First-principles data

Calculations on an H atom (neighbours Ga at 1.69 Å (which has 2 O), Zn at 1.83 Å (4 O); nearest O at 2.58 and 2.77 Å) at an O vacancy holding one H (charge 0; as H on metal; the missing O was bonded to 2 Ga and 1 Zn; nearest metals Zn at 1.7 Å, Ga at 2.1 Å, Ga at 2.5 Å, Ga at 3.0 Å and Ga at 3.2 Å) in amorphous GaZnO_x (Ga/Zn = 2/1) with HSE06 on r2SCAN geometries (remark: not checked against measurements; a learned potential made the glass; it may ionize in a larger cell; this form is never the stable one in HSE06) yield a ¹H isotropic hyperfine coupling constant of 103 MHz, a ¹H hyperfine interaction along the principal axis of weakest coupling of 96.0 MHz, a ¹H hyperfine coupling tensor principal component (intermediate in magnitude) of 98.0 MHz and a ¹H HFCC (largest-magnitude principal component) of 114 MHz. Calculations on an H atom (neighbours Zn at 1.72 Å (which has 4 O), In at 1.93 Å (3 O); nearest O at 2.43 and 2.47 Å) at an O vacancy holding one H (charge 0; as H on metal; the missing O was bonded to 2 In, 1 Ga and 1 Zn; nearest metals In at 2.0 Å, Zn at 2.2 Å, Ga at 2.4 Å, In at 2.9 Å and Ga at 3.5 Å) in In-Ga-Zn oxide (amorphous, 2:3:1 metal atomic ratio) with HSE06 on r2SCAN geometries (remark: not checked against measurements; a learned potential made the glass; it may ionize in a larger cell; this form is never the stable one in HSE06) yield a ¹H isotropic hyperfine coupling constant of 100 MHz, a ¹H hyperfine interaction along the principal axis of weakest coupling of 97.0 MHz, a ¹H hyperfine coupling tensor principal component (intermediate in magnitude) of 98.0 MHz and a ¹H HFCC (largest-magnitude principal component) of 105 MHz.